First-principles data

(0001) surface of graphite, one impact of a neutral 14 eV Ar atom, projectile launched 60° from the normal, aimed to miss one top-layer carbon atom by 1.42 Å and another by 1.17 Å, 0 K substrate, depths taken from the highest host atom, negative above it by r2SCAN molecular dynamics (remark: one trajectory, not a mean) -> depth z of the projectile 1.3 fs into the simulation -3.40 Å, depth z of the projectile 9.2 fs into the simulation -3.07 Å, depth z of the projectile 17.1 fs into the simulation -2.75 Å, depth z of the projectile 25.1 fs into the simulation -2.44 Å, depth z of the projectile 33.3 fs into the simulation -2.17 Å, depth z of the projectile 42 fs into the simulation -1.97 Å
clean W(110) surface, one impact of a neutral 15 eV Ar atom, incident at 90° to the surface plane, undeflected path 0.87 and 0.84 Å from W atoms at the top and 2.1 Å below it, respectively, target temperature 0 K, depth increasing inward from the highest host atom by r2SCAN molecular dynamics (remark: one trajectory, not a mean) -> depth z of the projectile 47.9 fs into the simulation -1.39 Å, depth z of the projectile 59.5 fs into the simulation -1.70 Å, depth z of the projectile 80 fs into the simulation -2.57 Å, depth z of the projectile 89.8 fs into the simulation -3.04 Å, depth z of the projectile 99.5 fs into the simulation -3.50 Å, depth z of the projectile 118.8 fs into the simulation -4.45 Å
single MoS2 sheet, one impact of a neutral 25 eV H atom, incident along the normal, aimed at a point 0.1 Å from the highest Mo atom, on a line that passes 1.77 Å from S at the top and 1.80 Å from S at the top, slab at 0 K, depths below the host's highest atom, negative above it by r2SCAN molecular dynamics (remark: one trajectory, not a mean) -> depth z of the projectile 0.1 fs into the simulation -2.41 Å, depth z of the projectile 1 fs into the simulation -1.78 Å, depth z of the projectile 2 fs into the simulation -1.15 Å, depth z of the projectile 2.9 fs into the simulation -0.52 Å, depth z of the projectile 3.8 fs into the simulation 0.11 Å, depth z of the projectile 5 fs into the simulation 0.76 Å
Si(100)-2×1 fully covered by Cl-Si-Si-Cl dimers, one impact of a neutral 35 eV Ar atom, incident along the normal, aimed at a point 0.1 Å from the highest atom, which is Cl, on a line that passes 0.10 Å from Cl 1.9 Å above the top and 0.67 Å from Si at the top, slab at 0 K, depths below the host's highest atom, negative above it by r2SCAN molecular dynamics (remark: one trajectory, not a mean) -> depth z of the projectile 1 fs into the simulation -5.61 Å, depth z of the projectile 6 fs into the simulation -4.96 Å, depth z of the projectile 11 fs into the simulation -4.31 Å, depth z of the projectile 16.2 fs into the simulation -3.67 Å, depth z of the projectile 21.4 fs into the simulation -3.18 Å, depth z of the projectile 26 fs into the simulation -2.99 Å
clean Pt(111) surface, one impact of a neutral 6.8 eV Xe atom, projectile launched 45° from the normal, aimed to miss one top-layer platinum atom by 1.61 Å and another by 0.84 Å, 0 K substrate, depths taken from the highest host atom, negative above it by r2SCAN molecular dynamics (remark: one trajectory, not a mean) -> depth z of the projectile 1.3 fs into the simulation -4.34 Å, depth z of the projectile 24 fs into the simulation -3.83 Å, depth z of the projectile 44.4 fs into the simulation -3.37 Å, depth z of the projectile 64.9 fs into the simulation -2.91 Å, depth z of the projectile 85.6 fs into the simulation -2.46 Å, depth z of the projectile 108.6 fs into the simulation -2.10 Å
chlorinated monoclinic HfO2(-111), with 2.3 terminal Cl and 6.9 bridging Cl per nm², one impact of a neutral 25 eV Ar atom, incident along the normal, aimed at a point 0.1 Å from the highest Hf atom, on a line that passes 0.10 Å from Hf at the top and 1.27 Å from O 1.5 Å below the top, slab at 0 K, depths below the host's highest atom, negative above it by r2SCAN molecular dynamics (remark: one trajectory, not a mean) -> depth z of the projectile 36.7 fs into the simulation -1.54 Å, depth z of the projectile 48.8 fs into the simulation -2.06 Å, depth z of the projectile 58.9 fs into the simulation -2.68 Å, depth z of the projectile 68.7 fs into the simulation -3.31 Å, depth z of the projectile 88.2 fs into the simulation -4.57 Å, depth z of the projectile 98 fs into the simulation -5.20 Å
rearranged form of amorphous SiO2 with F, one impact of a neutral 25 eV Ar atom, incident along the normal, on a line that passes 0.81 Å from F at the top and 1.47 Å from Si 1.3 Å below the top, slab at 0 K, depths below the host's highest atom, negative above it by r2SCAN molecular dynamics (remark: one trajectory, not a mean; a learned potential made the glass) -> depth z of the projectile 1.2 fs into the simulation -3.11 Å, depth z of the projectile 7.1 fs into the simulation -2.46 Å, depth z of the projectile 13.1 fs into the simulation -1.82 Å, depth z of the projectile 19.6 fs into the simulation -1.18 Å, depth z of the projectile 21.1 fs into the simulation -1.06 Å, depth z of the projectile 27.9 fs into the simulation -0.62 Å
clean Cu(111) surface, one impact of a neutral 25 eV Cl atom, normal incidence, impact parameters 0.71 and 1.90 Å to two top-layer Cu atoms, slab at 0 K, depth measured from the topmost host atom, positive inward by r2SCAN molecular dynamics (remark: one trajectory, not a mean) -> depth z of the projectile 37 fs into the simulation -0.93 Å, depth z of the projectile 48.5 fs into the simulation -1.40 Å, depth z of the projectile 70.6 fs into the simulation -2.36 Å, depth z of the projectile 94.6 fs into the simulation -3.20 Å, depth z of the projectile 107.4 fs into the simulation -3.55 Å, depth z of the projectile 134.7 fs into the simulation -4.16 Å
Si3N4 (amorphous, rearranged, with NH2 and NH), one impact of a neutral 25 eV Ar atom, incident along the normal, aimed at a point 0.1 Å from the middle of the widest gap between the top atoms, on a line that passes 1.87 Å from H 2.1 Å below the top and 0.54 Å from N 3.1 Å below the top, slab at 0 K, depths below the host's highest atom, negative above it by r2SCAN molecular dynamics (remark: one trajectory, not a mean; a learned potential made the glass) -> depth z of the projectile 1.2 fs into the simulation -0.60 Å, depth z of the projectile 7.1 fs into the simulation 0.05 Å, depth z of the projectile 13 fs into the simulation 0.70 Å, depth z of the projectile 19.2 fs into the simulation 1.34 Å, depth z of the projectile 24.8 fs into the simulation 1.84 Å, depth z of the projectile 27.8 fs into the simulation 2.04 Å
clean Si0.5Ge0.5(100) with the p(2×2) buckled-dimer reconstruction, one impact of a neutral 25 eV Ar atom, incident at 90° to the surface plane, undeflected path 0.80 and 1.81 Å from Ge atoms at the top and 1.5 Å below it, respectively, target temperature 0 K, depth increasing inward from the highest host atom by r2SCAN molecular dynamics (remark: one trajectory, not a mean) -> depth z of the projectile 1.2 fs into the simulation -3.77 Å, depth z of the projectile 7.1 fs into the simulation -3.12 Å, depth z of the projectile 13.1 fs into the simulation -2.47 Å, depth z of the projectile 19.2 fs into the simulation -1.82 Å, depth z of the projectile 26.2 fs into the simulation -1.20 Å, depth z of the projectile 28 fs into the simulation -1.08 Å
Mo(110), with half a layer of O in threefold hollows (2×1), one impact of a neutral 25 eV Ar atom, incident along the normal, aimed at a point 0.1 Å from the highest Mo atom, on a line that passes 1.77 Å from O 1.1 Å above the top and 1.78 Å from O 1.1 Å above the top, slab at 0 K, depths below the host's highest atom, negative above it by r2SCAN molecular dynamics (remark: one trajectory, not a mean) -> depth z of the projectile 1.2 fs into the simulation -4.19 Å, depth z of the projectile 7.1 fs into the simulation -3.54 Å, depth z of the projectile 13 fs into the simulation -2.89 Å, depth z of the projectile 19.1 fs into the simulation -2.24 Å, depth z of the projectile 27.8 fs into the simulation -1.53 Å, depth z of the projectile 29.3 fs into the simulation -1.47 Å